DFT results

Au2TcBr6 (C2/c) was studied in r²SCAN+rVV10, where its Tc spin moment magnitude (with SOC) equals 1.96 Bohr magnetons.